Simulation summary

Q: What does HSE06@PBE give for the (111) surface of Si (d_slab = 9.4 Å, hydrogen termination)?
A: The E_vac − E_CBM is 3.41 eV.